Calculated properties

At the G0W0@ωB97X-D3(BJ)//ωB97X-D3(BJ) level, gaseous GeMe2(NMe2) (name: (dimethylamido)dimethylgermanium) (remark: not checked against measurements) shows an IE of occupied level 19, numbered from the top with degenerate levels merged of 27.4 eV.
According to PBE0-D3(BJ)//ωB97X-D3(BJ), the gas-phase dissociative ionization e⁻ + InCp3 → InCp2⁺ (rearranged) + Cp + 2 e⁻ (remark: not checked against measurements) has a 0 K thermochemical threshold energy of 8.24 eV.
At the DFT (r2SCAN) level, the metal with the most spin at an O vacancy holding one H (charge 0; with one electron trapped on metals) in a-In-Zn-O (cation ratio In:Zn = 5:1) (remark: not checked against measurements; a learned potential made the glass; this method's Ga and In couplings were 30 to 70% too small in two measured radicals; the isotropic part lacks core polarization; such forms are almost never the stable ones; most sites may ionize in a larger cell; some sites ionize in HSE06; some sites have a separate and much higher structure than the next lower charge's) shows an isotropic ¹¹⁵In hyperfine coupling, mean over 7 sites where that is In of 2807 MHz, a ¹¹⁵In contact hyperfine constant (min over sites where that atom is In, N = 7) of 1218 MHz, a maximum isotropic ¹¹⁵In hyperfine coupling constant among 7 sites where that atom is In of 4160 MHz and a 1σ scatter of the indium-115 isotropic hyperfine interaction over 7 sites where that metal is In of 1108 MHz.
According to PBEsol + Landauer transport, F at the Σ11 (113)[11̄0] STGB in fcc Al (Al-site substitution, solute areal density 7.56 nm⁻²) (remark: the same calculation in r2SCAN missed its lab check on pure metals' clean boundaries; the solute changed the boundary's structure; may not be converged) has an added area-specific resistance vs. the undoped boundary of 0.565 fΩ m², an area-normalized resistance of 0.855 fΩ m², a 1 − T̄ (T̄ = mean electron transmission probability) of 56.4 % and a Landauer conductance per unit cross-sectional area of 0.6599 ×10¹⁵ S/m².